crystal	system	theory	remark	result
atomic Cl on hydroxylated monoclinic ZrO₂(-111) bearing 4.5 bridging OH per square nanometre	adsorbate loading of 0.75 per nm²	rev-vdW-DF2//r2SCAN+rVV10	not checked against measurements	binding energy to the surface (negative if bound) -1.47 eV; E(adsorbate/surface) − E(surface) − ½E(Cl₂) -0.05 eV
adsorbed SiBr₃Cl on Si-terminated tetragonal WSi₂(112)	-	r2SCAN+rVV10//rev-vdW-DF2	the same calculation in rev-vdW-DF2 missed its lab check	ΔE_ads (negative for stable adsorption) -0.53 eV; formation energy ΔEf with respect to gaseous HCl, SiH₄, HBr and H₂ -3.71 eV
NH3 adsorbed on fluorinated wurtzite ZnO(10-10), with 11.9 F per nm²	coverage 0.75 per nm², intact	HSE06-D3//r2SCAN+rVV10	not checked against measurements; the surface is metastable, as it has a lower form; a bond of the surface opens	binding energy to the surface (negative if bound) -1.30 eV
SiH2(NMe2)2 adsorbed on α-cristobalite SiO2(101) with 4.9 single silanols per nm²	molecularly adsorbed at 0.61 per nm²	r2SCAN+rVV10	this method missed its lab check	binding energy to the surface (negative if bound) -0.93 eV
AlCl₃ on clean Ge(111)-(2×2) with adatoms and rest atoms	molecularly adsorbed at 0.60 per nm²	ωB97M-V//r2SCAN+rVV10	the same calculation in r2SCAN+rVV10 missed its lab check; counts from the monomer, though the vapour can be largely dimers	binding energy to the surface (negative if bound) -1.78 eV
TaF₅ adsorbate on the clean (111) surface of iridium	molecularly adsorbed at 0.98 per nm²	vdW-DF2	the same calculation in r2SCAN+rVV10 missed its lab check; counts from the monomer, though the vapour can be largely dimers	binding energy to the surface (negative if bound) -0.35 eV
InMe3 adsorbed on a free monolayer of h-BN	coverage 0.74 per nm², intact	rev-vdW-DF2//r2SCAN+rVV10	not checked against measurements	binding energy to the surface (negative if bound) -0.52 eV
MoOCl₄ adsorbed on the Mo(110) surface precovered with 10.7 × 10^14 H atoms/cm²	lateral cell area: 1.12 nm²	RPBE//rev-vdW-DF2	the same calculation in rev-vdW-DF2 missed its lab check on clean surfaces; an adsorbed state may be short-lived; it may split as it lands	ΔE_ads (negative for stable adsorption) -2.14 eV; shift in adsorption energy vs. the clean surface (positive if weaker) 1.75 eV
HfCp2Me2 adsorbed on bare TiN(100)	molecularly adsorbed at 0.86 per nm²	rev-vdW-DF2	the same calculation in r2SCAN+rVV10 missed its lab check; the program warned about an electronic state	binding energy to the surface (negative if bound) -0.81 eV
SiMe3(NMe2) adsorbed on amorphous InGaZnO4 with 6.9 OH per nm²	molecularly adsorbed at 0.86 per nm²	HSE06-D3//r2SCAN+rVV10	not checked against measurements; one small patch, and a learned potential made the glass; the surface is metastable, as it has a lower form	binding energy to the surface (negative if bound) -1.07 eV
Al(CH3)2F adsorbed on Al/Ni-terminated NiAl(110)	-	rev-vdW-DF2	this method missed its lab check	ΔE_ads (negative for stable adsorption) -1.28 eV; E_f (vs. Al(s), CH₄(g), HF(g), H₂(g)) -1.37 eV
CH₂ adsorbed on the fluorinated m-HfO₂(-111) surface with a surface F density of 18.3 nm⁻²	molecularly adsorbed at 0.76 per nm²	rev-vdW-DF2//r2SCAN+rVV10	not checked against measurements; the surface is metastable, as it has a lower form; a bond of the surface opens	binding energy to the surface (negative if bound) -2.17 eV
InMe3 adsorbed on bare α-MoO3(010)	coverage 0.77 per nm², intact	RPBE-D3//r2SCAN+rVV10	not checked against measurements; the gap nearly closes, so it's sensitive to the cell and method; at best metastable, as a reacted form is lower in r2SCAN+rVV10	binding energy to the surface (negative if bound) -0.46 eV
TiF₄/Al₃Ti(110) (Al-terminated)	-	r2SCAN+rVV10//rev-vdW-DF2	the same calculation in rev-vdW-DF2 missed its lab check	ΔE_ads (negative for stable adsorption) -2.68 eV; E_f [reference phases: Ti(s), HF(g), H₂(g)] -8.63 eV
cyclo[C(CH₃)(SiI₃)CHCHCHCH]/PtSi(011), Si-terminated (axes b < a < c)	-	r2SCAN+rVV10//rev-vdW-DF2	the same calculation in rev-vdW-DF2 missed its lab check	ΔE_ads (negative for stable adsorption) -2.28 eV; formation energy ΔEf with respect to gaseous CH₄, SiH₄, HI and H₂ 2.89 eV
CH₃Cl/Mo₃Si(110) (Si-terminated)	-	rev-vdW-DF2	this method missed its lab check	ΔE_ads (negative for stable adsorption) -0.52 eV; formation energy taking CH₄(g), HCl(g) and H₂(g) as reference states 0.33 eV
HBr adsorbed on bare bixbyite In2O3(111)	coverage 0.56 per nm², intact	r2SCAN+rVV10	not checked against measurements; at best metastable, as a reacted form is lower in r2SCAN+rVV10	binding energy to the surface (negative if bound) -0.49 eV
SiH₄ adsorbate on the clean (0001) surface of rhenium	molecularly adsorbed at 0.95 per nm²	r2SCAN+rVV10	this method missed its lab check; partly dissociated, with a bond stretched by over 18%	binding energy to the surface (negative if bound) -3.13 eV
Ti(NMe2)4 adsorbed on hydroxylated anatase TiO2(001), with 4.7 terminal OH per nm²	molecularly adsorbed at 0.78 per nm²	ωB97M-V//r2SCAN+rVV10	not checked against measurements; the real surface's reconstruction is left out; at best metastable, as a reacted form is lower in r2SCAN+rVV10	binding energy to the surface (negative if bound) -1.67 eV
Si(nPr)(OMe)3 adsorbed on Si(100)-(2×1), with one OH and one H on each dimer, and every OH on the same side of the row	coverage 0.42 per nm², intact	ωB97M-V//r2SCAN+rVV10	not checked against measurements	binding energy to the surface (negative if bound) -0.86 eV
Ru(cymene)(chd) adsorbed on Ru(10-11)	chd: 1,3-cyclohexadiene, cymene: p-cymene	optB88-vdW//rev-vdW-DF2	the same calculation in rev-vdW-DF2 missed its lab check	ΔE_ads (negative for stable adsorption) -1.94 eV; E_f [reference phases: Ru(s), CH₄(g), H₂(g)] 13.89 eV
amorphous Al₂O₃ with 7.2 F per nm², with adsorbed NO	molecularly adsorbed at 0.90 per nm²	HSE06-D3//r2SCAN+rVV10	not checked against measurements; one small patch, and a learned potential made the glass; the surface is metastable, as it has a lower form	binding energy to the surface (negative if bound) -0.47 eV
AlCl adsorbed on Al-terminated θ-CuAl2(001) precovered with 15.7 Al per nm²	lateral cell area: 1.46 nm²	RPBE//rev-vdW-DF2	the same calculation in rev-vdW-DF2 missed its lab check on clean surfaces; the surface itself rearranges; an adsorbed state may be short-lived	ΔE_ads (negative for stable adsorption) -1.49 eV; shift in adsorption energy vs. the clean surface (positive if weaker) -0.16 eV
1,2,4-triazole adsorbed on Si0.5Ge0.5(100)-(2×1), with one H on each dimer atom	molecularly adsorbed at 0.82 per nm²	r2SCAN+rVV10	not checked against measurements; one random arrangement of the alloy	binding energy to the surface (negative if bound) -0.30 eV
octafluorocyclobutane adsorbed on bare Cu(111)	molecularly adsorbed at 1.14 per nm²	r2SCAN+rVV10	this method missed its lab check	binding energy to the surface (negative if bound) -0.39 eV
SiBrCl3 adsorbed on Si-terminated TaSi2(10-12)	-	optB88-vdW//rev-vdW-DF2	the same calculation in rev-vdW-DF2 missed its lab check	ΔE_ads (negative for stable adsorption) -0.56 eV; formation energy ΔEf with respect to gaseous HCl, SiH₄, HBr and H₂ -3.77 eV
C2H4 adsorbed on Al-terminated γ-TiAl(110)	-	optB88-vdW//rev-vdW-DF2	the same calculation in rev-vdW-DF2 missed its lab check	ΔE_ads (negative for stable adsorption) -0.23 eV; formation energy relative to CH₄(g) and H₂(g) 2.09 eV
adsorbed SiBr₂ on Si-terminated tetragonal MoSi₂(112)	-	r2SCAN+rVV10//rev-vdW-DF2	the same calculation in rev-vdW-DF2 missed its lab check	ΔE_ads (negative for stable adsorption) -2.57 eV; formation energy taking HBr(g), SiH₄(g) and H₂(g) as reference states -2.52 eV
Pt(MeCp)Me3 adsorbed on β-Si3N4(0001) with 6.0 NH2 and 6.0 NH per nm²	molecularly adsorbed at 0.67 per nm²	HSE06-D3//r2SCAN+rVV10	not checked against measurements	binding energy to the surface (negative if bound) -0.70 eV
Mo(CO)₆ on clean Cu₂O(111)	molecularly adsorbed at 0.81 per nm²	RPBE-D3//r2SCAN+rVV10	not checked against measurements; partly dissociated, with a bond stretched by over 18%; a bond of the surface opens	binding energy to the surface (negative if bound) -0.85 eV
HF/Pt(111) adsorption system	-	RPBE//rev-vdW-DF2	the same calculation in rev-vdW-DF2 missed its lab check	ΔE_ads (negative for stable adsorption) -0.03 eV
ZrCl4 adsorbed on hydroxylated bixbyite Y2O3(111), with 3.1 bridging OH per nm²	coverage 0.52 per nm², intact	RPBE-D3//r2SCAN+rVV10	not checked against measurements; at best metastable, as a reacted form is lower in r2SCAN+rVV10; a bond of the surface opens	binding energy to the surface (negative if bound) -2.76 eV